{"formula": "orthorhombic Ni3Au3Pd2", "sg": "C222, No. 21", "xc": "DFT-LDA", "remark": "doubtful: it includes the strain energy of another functional's geometry", "ΔH_mix relative to Ni3Pd (I4/mmm) and Au3Pd (I4/mmm) [meV per atom]": 95.77}